First-principles data

compound; symmetry; method; elastic constant (C46) [GPa]
CoSn2; C2/m; r2SCAN meta-GGA; -7.0